Within r2SCAN, Ti20SbS36 (space group P-3m1) is found to have a bulk modulus of 43 GPa.

Within r2SCAN+rVV10, Hf6Ga3Ge6SiTe2 (space group I-4m2) is found to have a bulk modulus of 106 GPa.